DFT results

At the r2SCAN+rVV10 level, AgNb4S8 (space group R3m) shows a states at the Fermi level per eV per atom of its element (Ag 4d) of 0.020, a states at the Fermi level per eV per atom of its element (Nb 4d) of 1.03 and a states at the Fermi level per eV per atom of its element (S 3p) of 0.14.
At the r2SCAN meta-GGA level, Hf3NiSb7 (space group Pnma) shows a states at the Fermi level per eV per atom of its element (Hf 5d) of 0.40, a states at the Fermi level per eV per atom of its element (Ni 3d) of 0.20, a states at the Fermi level per eV per atom of its element (Sb 5s) of 0.018 and a states at the Fermi level per eV per atom of its element (Sb 5p) of 0.18.
At the r2SCAN meta-GGA level, AgGa2Sc3 (space group P-3m1) shows a states at the Fermi level per eV per atom of its element (Sc 3d) of 0.93, a states at the Fermi level per eV per atom of its element (Ag 4d) of 0.10, a states at the Fermi level per eV per atom of its element (Ga 4s) of 0.024 and a states at the Fermi level per eV per atom of its element (Ga 4p) of 0.24.
According to r2SCAN meta-GGA, Ba12Zn5In (space group Immm) has a states at the Fermi level per eV per atom of its element (Ba 5d) of 0.88, a states at the Fermi level per eV per atom of its element (Zn 3d) of 0.005, a states at the Fermi level per eV per atom of its element (In 5s) of 0.040 and a states at the Fermi level per eV per atom of its element (In 5p) of 1.66.
At the r2SCAN meta-GGA level, AlAu4Si3Y2 (space group P-4m2) shows a states at the Fermi level per eV per atom of its element (Y 4d) of 0.36, a states at the Fermi level per eV per atom of its element (Au 5d) of 0.072, a states at the Fermi level per eV per atom of its element (Al 3p) of 0.22 and a states at the Fermi level per eV per atom of its element (Si 3p) of 0.24.
According to r2SCAN meta-GGA, Co3InLa6 (space group P21/m) has a states at the Fermi level per eV per atom of its element (La 5d) of 0.73, a states at the Fermi level per eV per atom of its element (La 4f) of 0.070, a states at the Fermi level per eV per atom of its element (Co 3d) of 0.23, a states at the Fermi level per eV per atom of its element (In 5s) of 0.032 and a states at the Fermi level per eV per atom of its element (In 5p) of 0.84.
At the r2SCAN meta-GGA level, NiPt5 (space group C2/m) shows a states at the Fermi level per eV per atom of its element (Ni 3d) of 0.84 and a states at the Fermi level per eV per atom of its element (Pt 5d) of 1.03.
At the r2SCAN meta-GGA level, YHfRu2 (space group Fm-3m) shows a states at the Fermi level per eV per atom of its element (Y 4d) of 0.26, a states at the Fermi level per eV per atom of its element (Hf 5d) of 0.32 and a states at the Fermi level per eV per atom of its element (Ru 4d) of 0.31.
According to r2SCAN meta-GGA, AlMg3Sr2Zn4 (space group P-4m2) has a states at the Fermi level per eV per atom of its element (Sr 4d) of 1.05, a states at the Fermi level per eV per atom of its element (Zn 3d) of 0.006 and a states at the Fermi level per eV per atom of its element (Al 3p) of 0.56.
According to r2SCAN meta-GGA, CeIn4Pt (space group Cmcm) has a states at the Fermi level per eV per atom of its element (Ce 5d) of 0.44, a states at the Fermi level per eV per atom of its element (Ce 4f) of 0.45, a states at the Fermi level per eV per atom of its element (Pt 5d) of 0.14, a states at the Fermi level per eV per atom of its element (In 5s) of 0.046 and a states at the Fermi level per eV per atom of its element (In 5p) of 0.21.
At the r2SCAN meta-GGA level, Bi2Zr7 (space group P-62m) shows a states at the Fermi level per eV per atom of its element (Zr 4d) of 0.80, a states at the Fermi level per eV per atom of its element (Bi 6s) of 0.006 and a states at the Fermi level per eV per atom of its element (Bi 6p) of 0.11.
According to r2SCAN meta-GGA, FeNb3S6 (space group P6322) has a states at the Fermi level per eV per atom of its element (Fe 3d) of 1.71, a states at the Fermi level per eV per atom of its element (Nb 4d) of 0.74 and a states at the Fermi level per eV per atom of its element (S 3p) of 0.12.